Simulation summary

| compound | space group | case | functional | remark | activation energy of diffusion at a fixed vacancy concentration [eV] |
|---|---|---|---|---|---|
| MoP | P-6m2 | Ir diffusion by exchange with a vacancy, on Mo's site, paired with a vacancy of Mo | PBEsol on r2SCAN geometries | the same calculation in r2SCAN missed its lab check; a structure wasn't relaxed in its final electronic state; a saddle isn't fully relaxed; an upper bound | 3.76 |
| W2C | P-31m | Rh diffusion by exchange with a vacancy, on W's site, paired with a vacancy of W | r2SCAN | this method missed its lab check | 2.66 |
| Ta2AlC | P6_3/mmc | In diffusion by exchange with a vacancy, on Al's site, paired with a vacancy of Al | r2SCAN | this method missed its lab check | 0.54 |
| RhSi | Pnma | Ir diffusion by exchange with a vacancy, on Rh's site, paired with a vacancy of Rh, axes b < a < c | RPBE on r2SCAN geometries | the same calculation in r2SCAN missed its lab check | 2.62 |
| TiSi | Pnma | Zn migration by the vacancy mechanism, on Si's site, paired with a vacancy of Si, axes b < c < a | optB86b-vdW on r2SCAN geometries | the same calculation in r2SCAN missed its lab check | 2.85 |
| IrAl | Pm-3m | Os migration by the vacancy mechanism, on Ir's site, paired with a vacancy of Ir | RPBE on r2SCAN geometries | the same calculation in r2SCAN missed its lab check; an upper bound | 5.39 |
| HfC | Fm-3m | Mn diffusion by exchange with a vacancy, on C's site, paired with a vacancy of C | optB86b-vdW on r2SCAN geometries | the same calculation in r2SCAN missed its lab check | 2.21 |
| Ni3Si | Pm-3m | Sn diffusion by exchange with a vacancy, starting from Sn on Ni's site and a vacancy of Ni, whose lowest pair has Sn moved to Si's site | r2SCAN | this method missed its lab check; an upper bound | 0.72 |
| ScAl | Pm-3m | Be migration by the vacancy mechanism, on Sc's site, paired with a vacancy of Sc | r2SCAN | this method missed its lab check; the whole cell distorts, so it may depend on the cell's size; may not be converged with the cell's size; an upper bound | 1.48 |
| WC | P-6m2 | Pt diffusion by exchange with a vacancy, on C's site, paired with a vacancy of C | PBEsol on r2SCAN geometries | the same calculation in r2SCAN missed its lab check; an upper bound | 2.80 |
| Ti2N | P4_2/mnm | K diffusion by exchange with a vacancy, on Ti's site, paired with a vacancy of Ti | RPBE on r2SCAN geometries | the same calculation in r2SCAN missed its lab check | 1.54 |
| Ru2Al3 | I4/mmm | Nb diffusion by exchange with a vacancy, on Al's site, paired with a vacancy of Al | r2SCAN | this method missed its lab check; a lower, disordered structure isn't counted; an upper bound | 1.28 |
| NbSi2 | P6_222 | W diffusion by exchange with a vacancy, on Nb's site, paired with a vacancy of Nb | optB86b-vdW on r2SCAN geometries | the same calculation in r2SCAN missed its lab check | 4.99 |
| PtAl2 | Fm-3m | vanadium diffusion by exchange with a vacancy, on Al's site, paired with a vacancy of Al | optB86b-vdW on r2SCAN geometries | the same calculation in r2SCAN missed its lab check | 0.94 |
| Mo3Si | Pm-3n | Zn diffusion by exchange with a vacancy, on Mo's site, paired with a vacancy of Mo | r2SCAN | this method missed its lab check; an upper bound | 1.87 |
| Nb4N3 | I4/mmm | Zn migration by the vacancy mechanism, on Nb's site, paired with a vacancy of Nb | PBEsol on r2SCAN geometries | the same calculation in r2SCAN missed its lab check | 3.28 |
| IrSi | Pnma | K diffusion by exchange with a vacancy, on Si's site, paired with a vacancy of Si, axes b < a < c | PBEsol on r2SCAN geometries | the same calculation in r2SCAN missed its lab check; the whole cell distorts, so it may depend on the cell's size; may not be converged with the cell's size; an upper bound | 0.39 |
| Ti3SiC2 | P63/mmc | Na migration by the vacancy mechanism, on Si's site, paired with a vacancy of Si | PBEsol on r2SCAN geometries | the same calculation in r2SCAN missed its lab check | 0.97 |
| IrO2 | P4_2/mnm | Li diffusion by exchange with a vacancy, on Ir's site, paired with a vacancy of Ir | optB86b-vdW on r2SCAN geometries | the same calculation in r2SCAN missed its lab check; a structure wasn't relaxed in its final electronic state | 4.16 |
| TaB2 | P6/mmm | K diffusion by exchange with a vacancy, on Ta's site, paired with a vacancy of Ta | RPBE on r2SCAN geometries | the same calculation in r2SCAN missed its lab check | 6.19 |
| Mo2C | Pbcn | Ag diffusion by exchange with a vacancy, on Mo's site, paired with a vacancy of Mo, axes a < c < b | optB86b-vdW on r2SCAN geometries | the same calculation in r2SCAN missed its lab check | 2.48 |
| MoSi2 | I4/mmm | V migration by the vacancy mechanism, on Mo's site, paired with a vacancy of Mo | PBEsol on r2SCAN geometries | the same calculation in r2SCAN missed its lab check; may not be converged with the cell's size; an upper bound | 6.19 |
| OsAl | Pm-3m | Ga diffusion by exchange with a vacancy, on Os's site, paired with a vacancy of Os | PBEsol on r2SCAN geometries | the same calculation in r2SCAN missed its lab check; an upper bound | 2.90 |
| NiAl | Pm-3m | Sc diffusion by exchange with a vacancy, on Al's site, paired with a vacancy of Al | optB86b-vdW on r2SCAN geometries | the same calculation in r2SCAN missed its lab check; an upper bound | 1.63 |